According to hybrid DFT (HSE06), the Sr_Hf–F_O pair in ferroelectric orthorhombic HfO2 (charge 0, spin 1/2, on the O site with 3 Hf at a mean 2.10 Å, about C1 symmetry, nucleus: Hf with 7 O at 2.03 to 2.27 Å, 3.99 Å from the atom with the most spin) (remark: this charge is never the stable one; the electron may be partly the host's own) has a net spin on the atom (in its Voronoi cell) of 0.009 electrons, a net p spin on the atom (in its PAW sphere) of 0.002 electrons and a net d spin on the atom (in its PAW sphere) of 0.005 electrons.
According to r2SCAN on HSE06 geometries, the In_Si–Au_Si pair in Si-I (charge +1, spin 1/2, about Cs symmetry, nucleus: Si with 4 Si at 2.35 to 2.36 Å, 3.76 Å from the atom with the most spin) has a net spin on the atom (in its Voronoi cell) of 0.021 electrons.
At the r2SCAN on HSE06 geometries level, Li_C in diamond (C) (charge -1, spin 1, about Cs symmetry, nucleus: C with 4 C at 1.53 to 1.55 Å, 4.48 Å from the atom with the most spin, mean of 2 alike) shows a net spin on the atom (in its Voronoi cell) of 0.020 electrons.
According to PBEsol on HSE06 geometries, Sc on La's site in hexagonal La2O3 in P-3m1 (charge +1, spin 1/2, about Cs symmetry, nucleus: La with 7 O at 2.33 to 2.77 Å, 2.77 Å from the atom with the most spin, mean of 2 alike) has a net spin on the atom (in its Voronoi cell) of -0.005 electrons.
At the r2SCAN on HSE06 geometries level, Mn_Si in 3C-SiC in F-43m, No. 216 (3C polytype, charge +1, spin 1, about Td symmetry, nucleus: C with 3 Si at 1.91 Å and 1 Mn at 1.92 Å, 1.92 Å from the atom with the most spin, mean of 4 alike) (remark: may be spin-contaminated) shows a net spin on the atom (in its Voronoi cell) of -0.088 electrons.
At the hybrid DFT (HSE06) level, the Zr_Al–B_Al pair in w-AlN (charge 0, spin 1/2, about C1 symmetry, nucleus: Al with 4 N at 1.89 to 1.91 Å, 5.31 Å from the atom with the most spin) shows a net spin on the atom (in its Voronoi cell) of 0.004 electrons, a net s spin on the atom (in its PAW sphere) of 0.001 electrons and a net p spin on the atom (in its PAW sphere) of 0.002 electrons.
At the hybrid DFT (HSE06) level, the Sr_Zr–Nb_Zr pair in monoclinic ZrO2 in P2_1/c, No. 14 (charge 0, spin 1/2, about C1 symmetry, nucleus: Nb with 7 O at 1.83 to 2.30 Å, part of the defect, 3.92 Å from the atom with the most spin) (remark: this charge is never the stable one) shows a net spin on the atom (in its Voronoi cell) of 0.000 electrons.
At the PBEsol on HSE06 geometries level, the Sc_Hf–Ga_Hf pair in HfZrO4 in Pc, No. 7 (polar orthorhombic phase, Hf and Zr in alternate (001) planes, charge -1, spin 1/2, about C1 symmetry, nucleus: Hf with 7 O at 2.03 to 2.26 Å, 3.75 Å from the atom with the most spin) (remark: this charge is never the stable one) shows a net spin on the atom (in its Voronoi cell) of -0.001 electrons.
At the hybrid DFT (HSE06) level, the F_O–Ca_Ga pair in beta-Ga2O3 in C2/m, No. 12 (charge +1, spin 1/2, on the O site with 3 Ga at a mean 1.91 Å and the Ga site with 6 O at a mean 2.00 Å, about C1 symmetry, nucleus: F with 2 Ga at 1.90 to 2.18 Å and 1 Ca at 2.24 Å, part of the defect, 3.58 Å from the atom with the most spin) shows a net spin on the atom (in its Voronoi cell) of 0.000 electrons.
According to PBEsol on HSE06 geometries, vanadium substituting for hafnium in hafnon (HfSiO4) (charge -2, spin 3/2, about C2v symmetry, nucleus: Hf with 8 O at 2.06 to 2.31 Å, 3.44 Å from the atom with the most spin, mean of 2 alike) has a net spin on the atom (in its Voronoi cell) of 0.011 electrons.